Calculated properties

| Compound | Space group | System | Method | Remark | ²⁷Al isotropic hyperfine coupling constant [MHz] | ²⁷Al anisotropic hyperfine constant b (A∥ = a + 2b) [MHz] |
|---|---|---|---|---|---|---|
| wurtzite AlN | P63mc | O on N's site next to Y on Al's site, charge 0, spin 1/2, about C1 symmetry, nucleus: Al with 3 N at 1.90 to 1.92 Å and 1 O at 2.01 Å, with the most spin | PBEsol on HSE06 geometries | this charge is never the stable one; the isotropic part lacks core polarization | 217 | 16.4 |
| alpha-Al2O3 | R-3c | Zr on Al's site next to Zr on Al's site, charge -1, spin 1/2, about Ci symmetry, nucleus: Al with 6 O at 1.85 to 2.00 Å, 3.55 Å from the atom with the most spin, mean of 2 alike | HSE06 | the isotropic part lacks core polarization | 7.09 | 0.53 |